With DFT (PBEsol), we obtain for a neutral H interstitial in In13Bi3 (Amm2) (32-atom cell, Bi-rich) a formation energy of 0.62 eV.

With r2SCAN meta-GGA, we obtain for a neutral Ti vacancy (site 2 of 4) in Ti9ZnIn2 (P4/mmm) (24-atom cell, from the pure elements) a formation energy of 1.89 eV.

Calculations on neutral antisite Sc on the In sublattice (ScIn) in Sc$_2$Au$_3$In (P-3m1, #164) (36-atom cell, from the pure elements) with DFT (PBEsol) yield a formation energy of -0.64 eV.

With HSE06 hybrid DFT, we obtain for a neutral As vacancy in CsCuAs (C2/m) (36-atom cell, from the pure elements) (remark: doubtful: it includes the strain energy of another functional's geometry) a formation energy of 1.13 eV.

With r2SCAN meta-GGA, we obtain for neutral antisite Al on the Rh sublattice (AlRh) in Hf$_3$Rh$_2$NiInAl$_2$ (Cm, #8) (27-atom cell, from the pure elements) a formation energy of 1.55 eV.

With TM, we obtain for a neutral Ga monovacancy (VGa) (next to 7 Ga, 2 Ni and 2 Sc) in Sc$_2$CoNiGa$_{10}$ (P4/mmm, #123) (28-atom cell, from the pure elements) (remark: doubtful: it includes the strain energy of another functional's geometry) a formation energy of 1.45 eV.

Calculations on a neutral Pd monovacancy (VPd) (site 1 of 3) in Ba$_2$SrPd$_9$ (C2/m, #12) (36-atom cell, from the pure elements) with PET-OMat-S (machine-learned potential) yield a formation energy of 1.16 eV.

Calculations on a neutral Nb monovacancy (VNb) (next to 4 Mo and 4 Nb) in ordered NbW$_{0.5}$Mo$_{0.5}$ (F-43m, #216) (32-atom cell, from the pure elements) with DFT (PBEsol) yield a formation energy of 3.59 eV.

Calculations on neutral antisite Se on the Sn sublattice (SeSn) in HfSn$_2$Se$_6$ (P-3m1, #164) (36-atom cell, from the pure elements) with r2SCAN+D3(BJ)-ATM (remark: doubtful: it includes the strain energy of another functional's geometry) yield a formation energy of 1.98 eV.

With PET-MAD-S 1.6 (machine-learned potential), we obtain for neutral N at an interstitial site (N$_\text{i}$) in ordered Hf$_{1.5}$Zr$_{0.5}$CTe (P3m1, #156) (32-atom cell, from the pure elements) a formation energy of 0.58 eV.

With HSE06 hybrid DFT, we obtain for a neutral Rh monovacancy (VRh) in Mg$_4$RhNi (P4/mmm, #123) (24-atom cell, from the pure elements) (remark: doubtful: it includes the strain energy of another functional's geometry) a formation energy of 1.94 eV.

Calculations on a neutral Se-on-Sn antisite (site 2 of 2) in TaSn2S3Se3 (P3m1) (36-atom cell, from the pure elements) with PET-OMat-S (machine-learned potential) (remark: doubtful: it includes the strain energy of another functional's geometry) yield a formation energy of 1.58 eV.

Calculations on neutral antisite Cu on the Rh sublattice (CuRh) (site 1 of 2) in Rh$_3$Cu (I4/mmm, #139) (32-atom cell, Cu-rich) with r2SCAN+SOC yield a formation energy of 0.53 eV.

With r2SCAN meta-GGA, we obtain for a neutral W vacancy (site 1 of 8) in W11Mo5 (Pm) (32-atom cell, W-rich) (remark: doubtful) a formation energy of 3.59 eV.

With HSE06 hybrid DFT, we obtain for a neutral Si monovacancy (VSi) (next to 2 Si and 2 Sn) in Sn$_5$Ge$_3$Si$_4$ (P1, #1) (24-atom cell, from the pure elements) (remark: doubtful: it includes the strain energy of another functional's geometry) a formation energy of 2.09 eV.

With r2SCAN meta-GGA, we obtain for neutral antisite In on the Ca sublattice (InCa) (14-fold site) in Ca$_5$Cu$_2$In (Fmmm, #69) (32-atom cell, from the pure elements) a formation energy of -0.38 eV.